crystal, symmetry, system, theory, polycrystalline longitudinal elastic wave velocity v_l [km s⁻¹], polycrystalline shear wave velocity [km s⁻¹], Θ_D (elastic) [K], experiment
BeS2Zn, P-4m2, -1.2% strain applied along the [001] axis, DFT (PBEsol), 6.595, 3.654, 476.1, -
Pd, Fm-3m, -, DFT (PBEsol), 4.750, 2.061, 284.0, "longitudinal speed of sound = 4540 m/s (fcc, 293 K), transverse speed of sound = 1900 m/s (fcc), Debye temperature = 267 K"